Calculated properties

We ran HSE06 (on a learned potential's structures, which DFT didn't relax again where its forces were small, with any size correction from that potential's own relaxations, and in HSE06's lattice) on tetragonal CoBa2Ge2O7 (P-421m, no. 113) and found that its HSE06 migration barrier of interstitial Cu along the lowest-energy path is 0.748 eV. We ran HSE06 (on a learned potential's structures, which DFT didn't relax again where its forces were small, with any size correction from that potential's own relaxations, and in HSE06's lattice) on monoclinic TiSrGeO5 (P21/c, no. 14) and found that its HSE06 migration barrier of interstitial Cu along the lowest-energy path is 1.336 eV. When double perovskite MnNiTb2O6 is calculated with a search for hops corrected in HSE06 (with a learned potential, which alone relaxed some or all structures), the HSE06 migration barrier of interstitial Cu along the lowest-energy path is 0.77 eV. We ran HSE06 (on a learned potential's structures, which DFT didn't relax again where its forces were small, with any size correction from that potential's own relaxations, and in HSE06's lattice) on monoclinic tin niobate (SnNb2O6) (C2/c, no. 15) and found that its HSE06 migration barrier of interstitial Cu along the lowest-energy path is 0.376 eV. When hexagonal Mn3Mg2O8 (P63mc, no. 186) is calculated with HSE06 (on a learned potential's structures, which DFT didn't relax again where its forces were small, with any size correction from that potential's own relaxations, and in HSE06's lattice), the HSE06 migration barrier of interstitial Cu along the lowest-energy path is 1.241 eV. When Sr2ScTaO6 (P21/c) is calculated with HSE06 (on a learned potential's structures, which DFT didn't relax again where its forces were small, with any size correction from that potential's own relaxations, and in HSE06's lattice), the HSE06 migration barrier of interstitial Cu along the lowest-energy path is 0.915 eV. We ran a search for hops corrected in HSE06 (with a learned potential, which alone relaxed some or all structures) on norbergite-type Fe3BO6 (remark: here with no correction for the supercell's size) and found that its HSE06 migration barrier of interstitial Cu along the lowest-energy path is 0.925 eV. We ran HSE06 (on a learned potential's structures, which DFT didn't relax again where its forces were small, with any size correction from that potential's own relaxations, and in HSE06's lattice) on NiV11O18 (P1) (remark: here with no correction for the supercell's size) and found that its HSE06 migration barrier of interstitial Cu along the lowest-energy path is 2.171 eV. When Mg4VO5 (I4/m) is calculated with HSE06 (on a learned potential's structures, which DFT didn't relax again where its forces were small, with any size correction from that potential's own relaxations, and in HSE06's lattice), the HSE06 migration barrier of interstitial Cu along the lowest-energy path is 0.26 eV. When BaSr2SiO5 (I4/mcm) (ion: Cu, by: interstitial, directions: 1) is calculated with a search for hops corrected in HSE06 (with a learned potential, which alone relaxed some or all structures), the HSE06 migration barrier of interstitial Cu along the lowest-energy path is 0.554 eV. When ilmenite-type MnSnO3 (R-3) is calculated with a search for hops corrected in HSE06 (with a learned potential, which alone relaxed some or all structures) (remark: here with no correction for the supercell's size), the HSE06 migration barrier of interstitial Cu along the lowest-energy path is 0.707 eV. When monoclinic Ti3Sr2O8 (C2/m, no. 12) (ion: Cu, by: interstitial, directions: 1) is calculated with a search for hops corrected in HSE06 (with a learned potential, which alone relaxed some or all structures) (remark: here with no correction for the supercell's size), the HSE06 migration barrier of interstitial Cu along the lowest-energy path is 0.893 eV. We ran a search for hops corrected in HSE06 (with a learned potential, which alone relaxed some or all structures) on tetragonal ordered Sn0.5Ge0.5O2 (I41md, no. 109) (ion: Cu, by: interstitial, directions: 1) (remark: here with no correction for the supercell's size) and found that its HSE06 migration barrier of interstitial Cu along the lowest-energy path is 0.069 eV. We ran HSE06 (on a learned potential's structures, which DFT didn't relax again where its forces were small, with any size correction from that potential's own relaxations, and in HSE06's lattice) on O'3-NaNiO2 (C2/m) (remark: here with no correction for the supercell's size) and found that its HSE06 migration barrier of interstitial Cu along the lowest-energy path is 0.007 eV. We ran a search for hops corrected in HSE06 (with a learned potential, which alone relaxed some or all structures) on In2(CN2)3 (R-3c) (ion: Cu, by: interstitial, directions: 1) and found that its HSE06 migration barrier of interstitial Cu along the lowest-energy path is 1.263 eV. When gadolinium orthoaluminate perovskite is calculated with HSE06 (on a learned potential's structures, which DFT didn't relax again where its forces were small, with any size correction from that potential's own relaxations, and in HSE06's lattice), the HSE06 migration barrier of interstitial Cu along the lowest-energy path is 0.604 eV.